When Ti$_4$PdPt$_3$Ge$_4$ [P-43m, no. 215] is calculated with HSE06, the calculated bandgap energy is 1.37 eV. When WIr$_4$Al$_3$ [P4/mmm, no. 123] is calculated with PBEsol, the elastic stiffness coefficient c$_{33}$ is 281.9 GPa, the elastic stiffness coefficient c$_{44}$ is 173.9 GPa, the polycrystalline Poisson's ratio ν (Hill average) is 0.293, the longitudinal wave speed c$_L$ in a polycrystal is 5.280 km s⁻¹, the transverse wave speed c$_T$ in a polycrystalline solid is 2.859 km s⁻¹ and the elastic-constant Debye temperature T$_D$ is 397.1 K. We ran r2SCAN+rVV10 on W$_3$MoSe$_8$ [P-6m2, no. 187] (-1.2% (0001) biaxial strain) and found that its atomic volume is 20.3 A^3/atom. When MgCd$_2$O$_3$ [P-3m1, no. 164] (+0.75% (0001) biaxial strain) is calculated with GLLB-SC, the calculated minimum vertical band gap is 2.078 eV. We ran optB88-vdW on TiMnRhSn [F-43m] (on the lattice of TiMnRhGe) and found that its net magnetization is 0.00 μ_B/atom. When InGa$_3$Al$_2$P$_2$As$_4$ [P1, no. 1] is calculated with PBEsol, the ΔE$_f$ is -0.35 eV/atom. We ran PET-MAD-S 1.6 (machine-learned potential) on SrCaBeP$_2$ [Cmc2$_1$, no. 36] and found that its shear modulus (VRH average) is 36.19 GPa, its E$_{VRH}$ is 89.62 GPa, its polycrystalline Poisson's ratio ν (Hill average) is 0.238, its longitudinal wave speed c$_L$ in a polycrystal is 5.901 km s⁻¹, its transverse wave speed c$_T$ in a polycrystalline solid is 3.459 km s⁻¹ and its elastic-constant Debye temperature T$_D$ is 408.6 K. When InGa$_2$Al$_3$Sb$_6$ [P3m1, no. 156] is calculated with MACE-MPA-0 (machine-learned potential), the lowest zone-center optical phonon frequency (negative if imaginary) is 28.26 1/cm. When LuAlWO$_6$ [P312, no. 149] is calculated with AM05, the ε$_∞$ (isotropic average) is 4.705, the isotropically averaged refractive index n(λ → ∞) is 2.169 and the refractive index difference n$_e$ − n$_o$ is -0.098. We ran PBEsol on BeMg$_3$Te$_4$ [Cm, no. 8] (-1% [010] uniaxial strain) and found that its static dielectric constant κ is 8.5. We ran r2SCAN+SOC on Ti$_5$Ru [P4/mmm, no. 123] and found that its average DOS within approximately ±0.2 eV of the Fermi level is 1.274 states/eV per atom. When KAg3TiSe4 [P-43m] is calculated with GAM (remark: without LO-TO splitting), the highest phonon wavenumber at q = 0 (without LO–TO splitting) is 283 1/cm. When Pd$_6$Au$_2$Mg$_3$Cd [I4mm, no. 107] (at the lattice parameters of Pd$_6$Au$_2$Zn$_3$Cd) is calculated with rev-vdW-DF2, the average DOS within approximately ±0.4 eV of the Fermi level is 0.249 states/eV per atom. We ran HISS on BaMn2Sn2 [I4/mmm] and found that its atomic volume is 27.7 A^3/atom. When BaIr [R-3m] (at 2 GPa) is calculated with HSE06, the calculated bandgap energy is 0.00 eV. We ran SOGGA on In$_5$As$_3$S$_3$ [Pmm2, no. 25] and found that its ΔE$_f$ is -0.28 eV/atom. We ran r2SCAN+SOC on Cd$_3$Hg$_2$ZnS$_6$ [P3m1, no. 156] and found that its ΔE$_f$ is -0.64 eV/atom. We ran HSE06 on BaAuCuGe$_2$ [I-4m2, no. 119] and found that its calculated bandgap energy is 0.00 eV. When ZrAuGa$_2$ [P4/mmm, no. 123] (under 1.5 GPa) is calculated with r²SCAN, the lowest zone-center optical phonon frequency (negative if imaginary) is 63.18 1/cm. We ran TASK on KLi$_2$Sb [R-3m, no. 166] and found that its electron effective mass m* is 0.32 m_0. When NiGe2 [Fm-3m] is calculated with r²SCAN, the atomic volume is 15.3 A^3/atom. When ScCuZn$_2$ [Fm-3m, no. 225] is calculated with r²SCAN, the average DOS within approximately ±0.2 eV of the Fermi level is 0.351 states/eV per atom, the average Fermi velocity is 5.899 10⁵ m/s, the direction-averaged Drude plasma frequency is 4.846 eV and the (ρλ)_avg over directions is 13.57 10⁻¹⁶ Ω m². When SrIn$_2$S$_2$Se$_2$ [Cccm, no. 66] is calculated with HSE06, the calculated bandgap energy is 2.90 eV. When Y$_2$PtAg [P4/mmm, no. 123] is calculated with SCAN, the average DOS within approximately ±0.2 eV of the Fermi level is 0.600 states/eV per atom and the average Fermi velocity is 6.463 10⁵ m/s.